First-principles data

According to HSE06, KLaCr2O8 in P21/c has a computed Eg of 4.09 eV.
According to r2SCAN, La2Au4ZnSi3 in P-4m2 has a La 5d partial density of states at the Fermi level per eV per La atom of 0.66, a La 4f partial density of states at the Fermi level per eV per La atom of 0.10, an Au 5d partial density of states at the Fermi level per eV per Au atom of 0.094, a Zn 3d partial density of states at the Fermi level per eV per Zn atom of 0.009 and a Si 3p partial density of states at the Fermi level per eV per Si atom of 0.30.
According to r2SCAN, Co2Rh3Pd in Cmcm has a m(Pd) of 0.35 Bohr magnetons.
At the r2SCAN level, BaSrBi2O6 in P21 shows an energy separation ΔE to the next valence band of 0.00 eV.
At the r2SCAN level, Mg2PdPt in Cmmm shows a Pd 4d partial density of states at the Fermi level per eV per Pd atom of 0.092 and a Pt 5d partial density of states at the Fermi level per eV per Pt atom of 0.095.
According to r2SCAN+rVV10, PdSbTe4 in P2/m has a bandwidth of hyperbolic dispersion of 0.00 eV and an interband ε2 averaged over 800–2500 nm of 63.
According to r2SCAN+rVV10, C14H16N2OPd in P-1 has a Bader partial charge averaged over N sites of -1.28 e, a Bader partial charge averaged over H sites of 0.05 e, a Bader partial charge averaged over Pd sites of 0.52 e, a Bader partial charge averaged over C sites of 0.18 e and a Bader partial charge averaged over O sites of -1.25 e.
According to r2SCAN, NdRh3C in Pm-3m has an EFG Vzz (Nd) of 0.00 ×10²¹ V/m², an EFG Vzz (Rh) of -0.26 ×10²¹ V/m², an EFG asymmetry parameter η at the Rh site of 0.00 and an EFG Vzz (C) of 0.00 ×10²¹ V/m².
According to r2SCAN, InTa3S6 in P63/mcm has an average Bader volume of In of 31.7 Å3, an average Bader volume of Ta of 12.9 Å3 and an average Bader volume of S of 24.9 Å3.
At the r2SCAN level, LiAgPdF5 in C2/c shows a computed smallest direct band-gap energy Eg,dir of 1.00 eV.
According to r2SCAN, Au2In in Cmc21 has an Au–In nearest-neighbor distance of 2.78 Å.
At the r2SCAN level, HgTeO3 in P-1 shows an electron effective mass m* of 1.00 m0.
At the r2SCAN+rVV10 level, TlGdP2Se6 in P21 shows a magnetic moment per atom of 0.70 μB/atom.
According to r2SCAN, Mo2FeB2 in Immm has a molybdenum 4d occupation number per atom of 5.1, a molybdenum 4d band centre (filled states only, Fermi level at zero) of -3.38 eV, an iron 3d occupation number per atom of 6.7, an iron 3d band centre (filled states only, Fermi level at zero) of -2.77 eV, a boron 2p occupation number per atom of 2.5 and a boron 2p band centre (filled states only, Fermi level at zero) of -4.69 eV.
According to r2SCAN+rVV10, Hg(NO3)I in Pnma has an effective mass of electrons in the layer plane of 1.0 m0, a me* (DOS) of 1.7 m0, an effective conduction band density of states (300 K) of 5.4e+19 per cm³, an energy separation to the next conduction band of 0.07 eV, a hole effective mass mh* of 6.4 m0 and an in-plane mh* of 5.3 m0.
According to r2SCAN+rVV10, Ba2AgNpSe5 in Cmc21 has a neptunium 5f band centre (filled states only, valence band top at zero) of -1.22 eV, a selenium 4p occupation number per atom of 4.8 and a selenium 4p band centre (filled states only, valence band top at zero) of -2.04 eV.